Calculated properties

Crystal  Symmetry  Case  Method  Remark  Result
Sr2TeF2  I4/mmm  F on Te's site  r2SCAN with HSE06 band edges  -  300 K emission peak width (FWHM) for capture of a VBM hole by the 0 charge state 0.48 eV
IrO2  P42/mnm  (101) surface, ending in O over Ir  r²SCAN  -  outward shift δz of outer O atoms with respect to mid-slab -0.06 angstrom
(001)-oriented IrRu$_2$V surface  P1  terminated by 2 Ru over V  r²SCAN  -  E$_{vac}$ − E$_F$ 4.75 eV
F$_4$Sn  I4/mmm  nickel atom occupying a tin lattice site  r2SCAN+rVV10 with HSE06 band edges  -  emission linewidth at 300 K for electron capture by the 0 charge state 0.60 eV
alpha-As$_2$Se$_3$  -  arsenic on the selenium site, Wyckoff site 4e at 0.13, 0.62, 0.6, growth conditions giving the lowest defect formation energy  r2SCAN+rVV10 with HSE06 band edges  further charges may be stable  defect formation energy ΔH$_D$,q (q = +1, E$_F$ = E$_V$) 0.12 eV; defect formation energy ΔH$_D$,q (q = 0, E$_F$ = E$_V$) 0.87 eV; defect formation energy ΔH$_D$,q (q = -1, E$_F$ = E$_V$) 1.84 eV
As$_2$CaZn$_2$  P$\bar{3}$m1  calcium on the zinc site, at the allowed chemical potentials that minimize its formation energy  r2SCAN with HSE06 band edges  -  defect formation energy ΔH$_D$,q (q = 0, E$_F$ = E$_V$) 1.11 eV
MoO3  Pna21  O vacancy, site 4a at 0.25 0.77 0.54  r2SCAN with HSE06 band edges  further charges may be stable  number of unpaired electrons in the +2 charge state 0.00; number of unpaired electrons in the +1 charge state 1
gamma-B$_3$BiO$_6$  -  oxygen vacancy defect, 4e site (0.19, 0.53, 0.32)  r2SCAN with HSE06 band edges  further charges may be stable  ZPL for capture of a valence-band hole (initial charge state 0) 3.54 eV; d$_{FC}$ (hole capture, initial charge state 0) 1.64 eV; mean phonon energy E$_{ph}$ for capture of a hole by the 0 charge state 74 meV; classical hole capture barrier (q = 0) 0.56 eV; peak emission energy E$_{em}$ for hole capture at charge 0 (if radiative) 1.91 eV; 300 K emission peak width (FWHM) for capture of a VBM hole by the 0 charge state 0.87 eV